First-principles data

| Formula | Case | Theory | Remark | RMS field spread σ_B of the whole In, Ga and H EPR hyperfine pattern about its center of gravity [mT] | Standard deviation σ of the entire In, Ga and H hyperfine pattern in ESR after removing the nucleus with the largest contribution [mT] | Spin PR (fraction of the ~170-atom supercell) |
|---|---|---|---|---|---|---|
| amorphous mixed oxide of indium, gallium and zinc in the atomic proportions 3:1:1 | O vacancy holding one H (charge 0; as H on metal; the missing O was bonded to 1 In and 3 Zn; nearest metals Zn at 2.0 Å, Zn at 2.0 Å, In at 2.2 Å, Zn at 2.8 Å and In at 3.0 Å) | r²SCAN | not checked against measurements; a learned potential made the glass; it may ionize in a larger cell; this form is never the stable one in HSE06 | 325.5 | 228.1 | 0.060 |
| melt-quenched amorphous InGaZnO₄ (quench rate 270 K/ps) | O vacancy holding one H (charge 0; as H on metal; the missing O was bonded to 2 In, 1 Ga and 1 Zn; nearest metals Ga at 1.8 Å, Zn at 2.0 Å, In at 2.3 Å, In at 3.6 Å and In at 3.7 Å) | r²SCAN | not checked against measurements; a learned potential made the glass; this form is never the stable one in HSE06 | 634.4 | 14.3 | 0.032 |